First-principles data

We ran DFT (r2SCAN) on Ru on Rh's site in Rh (Fm-3m) (108-site supercell) and found that its Bader charge on Ru is 0.23 e, its d_min(Ru-Rh) is 2.68 Å, its displacement of Ru from the ideal lattice site is 0.00 Å, its nearest-neighbour coordination of ruthenium is 12, its relaxation volume is -0.2 Å^3 and its isotropic part of the elastic dipole tensor is -0.3 eV.
When interstitial Ru in amorphous TeO2 (defect charge 0, ensemble average over cells) is calculated with DFT (r2SCAN) (remark: a learned potential made the glass), the Ru Bader charge, transition-state configuration of migration is 0.44 e, the net spin moment at the migration saddle point is 0.0 μ_B, the d_min(Ru–X), X = any atom, migration saddle point is 2.03 Å and the deformation energy of the glass at the diffusion transition state is 1.42 eV.
We ran r2SCAN on r2SCAN+rVV10 geometries on a Ru atom (in O4Ru; bonded to 4 O) of reacted RuO4 (turned into CH3O4Ru (with CH3 from the slab, on Si)) on α-cristobalite SiO2(101) with 4.9 Si-CH3 per nm² (coverage 0.61 per nm²) (remark: other products may be lower; less sure, as electrons probably drifted into a level that the hole pulls down) and found that its Bader atomic charge q(Ru) in the core-hole final state, hole charge counted is 1.51 e and its increase in the adsorbate's Bader electron population with the core hole (an overestimate of the charge transfer) is 0.43.
When a surface Ru atom (bonded to 3 H and 9 Ru, and to Al of the adsorbate; level with the adsorbate-free surface's top heavy atom) beside intact adsorbed AlH3(NMe3) on Ru(0001)-(1×1)-H with H in all fcc hollows (0.99 nm⁻² coverage) is calculated with r2SCAN on r2SCAN+rVV10 geometries, the Q_Bader of Ru (ground state) is -0.06 e and the Bader atomic charge q(Ru) in the core-hole final state, hole charge counted is -0.33 e.
When interstitial Ru in amorphous Sc2O3 (defect charge +2, ensemble average over cells) is calculated with DFT (r2SCAN) (remark: a learned potential made the glass; an electronic state is unsure), the Ru Bader charge, transition-state configuration of migration is 1.02 e, the net spin moment at the migration saddle point is 2 μ_B, the d_min(Ru–X), X = any atom, migration saddle point is 1.92 Å and the deformation energy of the glass at the diffusion transition state is 4.67 eV.
When interstitial Ru in amorphous As2Se3 (charge state q = +2, lowest-energy site per supercell, averaged over supercells) is calculated with DFT (r2SCAN) (remark: a learned potential made the glass; the guest binds to a flaw of the glass in some cells), the Bader charge on the Ru atom is 0.37 e and the total magnetic moment is 0.0 μ_B.